dried amorphous SiO2, with strained, exposed Si and 1.4 free OH per nm², reaction O-H* + InMe3 → O-InMe2* + CH4 (first ligand exchange), 1.45 nm² surface cell by transition-state theory on rev-vdW-DF2//r2SCAN+rVV10 (remark: r2SCAN+rVV10 missed its lab check on barriers; may bind too strongly, as part of the slab is held; one patch of a glass that a learned potential made) → log10 of the first-order rate constant in s⁻¹ for barrier crossing from the adsorbed state at 100 °C 7.5, log10 of the first-order rate constant in s⁻¹ for barrier crossing from the adsorbed state at 200 °C 8.5, log10 of the first-order rate constant in s⁻¹ for barrier crossing from the adsorbed state at 300 °C 9.1, log10 of the first-order rate constant in s⁻¹ for barrier crossing from the adsorbed state at 400 °C 9.5
rutile TiO2 (#136), Cl in an interstitial position by r2SCAN with HSE06 band edges (remark: a lower state may be missing; an unsure finite-size correction; the host's gap is unsure; the guest may have taken a host atom's site) → charge-state transition level (+5/+3) referenced to the VBM 1.36 eV, charge-state transition level (+5/+3) under the CBM 2.02 eV
NiSi (Pnma), C migration by the interstitial mechanism, at the highest saddle for diffusion along [100], C next to 2 Ni and 4 Si by r²SCAN → lower local-mode energy ħω_⊥ of carbon transverse to the path (frozen host) 79 meV, ħω of C (stiffer of two modes perpendicular to the path, fixed host) 101 meV
cubic TiC (#225), C-site Cd by optB86b-vdW on r2SCAN geometries (remark: not checked against measurements) → defect formation energy of dissolved Cd, carbon chemical potential from diamond, Cd from its bulk 5.51 eV